First-principles data

| compound | space group | system | functional | remark | result |
|---|---|---|---|---|---|
| SrCu3Ge4O12 | Im-3 | on the lattice of SrCu3Sn4O12 | vdW-DF2 | - | magnetization M 0.15 μB per atom |
| MoV₂CrN₄ | #164 | +2% biaxial strain in the (0001) plane, other dimensions held | r2SCAN meta-GGA | - | ⟨d_NN⟩ 2.088 Å; shortest V nearest-neighbour distance 2.074 Å; maximum distance from V to its first-shell neighbors 2.076 Å |
| RbNaCu2H4 | F-43m | - | DFT (PBEsol) | - | orientationally averaged effective hole mass (harmonic average) 0.542 m0 |
| VTiZr₂S₈ | #164 | - | r2SCAN+D3(BJ) | - | magnetization M 0.08 μB per atom |
| ordered Sr₀.₂₅Ca₀.₇₅O | #221 | - | PBEsol+D3 | - | ν (Hill average) 0.221; polycrystalline longitudinal sound velocity 7.343 km/s; polycrystalline shear wave velocity 4.397 km/s; Debye temperature from elastic constants 596.9 K |
| Y4Au2InGa | R-3m | - | PET-OMat-S (machine-learned potential) | - | E_form -0.70 eV/atom |
| AgCu₂La₈ | #12 | -2.4% biaxial strain in the (010) plane | r2SCAN meta-GGA | - | volume 29.9 A^3/atom |
| Cu₇Li₃ | #12 | - | PET-MAD-S 1.6 (machine-learned potential) | - | G_H 36.43 GPa; polycrystalline Young's modulus (Hill) 96.41 GPa; ν (Hill average) 0.323; polycrystalline longitudinal sound velocity 4.588 km/s; polycrystalline shear wave velocity 2.345 km/s; Debye temperature from elastic constants 344.8 K |
| InCu₂AgAu₂ | #187 | - | r2SCAN-L | doubtful: it includes the strain energy of another functional's geometry | E_form 0.02 eV/atom |
| NbCo₂Ge₂ | #139 | - | HSE06 hybrid DFT | - | volume 13.5 A^3/atom |
| TmNaSe₂ | #166 | - | SevenNet-l3i5 (machine-learned potential) | - | E_form -1.70 eV/atom |
| Li₉NO₃ | #221 | - | HSE06 hybrid DFT | - | energy at which optical absorption first reaches 10 per micrometre 5.284 eV; reflectance R at λ = 589 nm 7.339 %; refractive index at 589 nm 1.743; imaginary part of the refractive index at 589 nm 0.000; refractive index at 193 nm 2.028; imaginary part of the refractive index at 193 nm 0.365 |